DFT results

Within r2SCAN on HSE06 geometries, N_O–H_i in bixbyite Y2O3 (charge +1, spin 1/2, about C1 symmetry, nucleus: Y with 5 O at 2.19 to 2.34 Å, 1 N at 2.40 Å and 1 H at 2.66 Å, 2.4 Å from the atom with the most spin) (remark: this charge is never the stable one) is found to have a net spin within the atom's Voronoi cell of -0.002 electrons.
N on O's site next to Ti on Zr's site in monoclinic ZrO2 (P21/c) (charge 0, spin 1/2, on the O site with 3 Zr at a mean 2.09 Å, about C1 symmetry, nucleus: O with 3 Zr at 2.03 to 2.18 Å, 2.82 Å from the atom with the most spin) was studied in r2SCAN on HSE06 geometries (remark: this charge is never the stable one), where its net spin within the atom's Voronoi cell equals 0.032 electrons.
Within r2SCAN meta-GGA, a free-standing [001] nanowire (d = 0.61 nm) of orthorhombic PdSi (Pnma, no. 62) (Pd6Si6 per period, 12 atoms in total) (remark: not checked against measurements) is found to have a per-atom excess energy E_exc vs. bulk (0 K) of 0.997 eV/atom and a surface excess energy based on nominal area at 0 K of 1.64 J/m2.
the reaction Ir(EtCp)(chd)* + O* → Ir(EtCp)* + cyclo[CH(O)CHCH2CH2CHCH]* on Ir(211) precovered with 7.7 O per nm² (1.82 nm² cell, chd: 1,3-cyclohexadiene) was studied in r2SCAN+rVV10//rev-vdW-DF2 (remark: the same calculation in rev-vdW-DF2 missed its lab check on clean surfaces' barriers; an adsorbate's ring lies on the surface, and has nearly left its metal; the barrier may be too high, as the path starts above the reactants' lowest state; the path may rise further; only an estimate, as no saddle converged; further bonds break past the saddle), where its ΔE‡ from the separately adsorbed reactants equals 3.83 eV.